r2SCAN meta-GGA run on titanium tribromide (TiBr3), atomically thin sheet finished: conduction band minimum below the vacuum level = 5.04 eV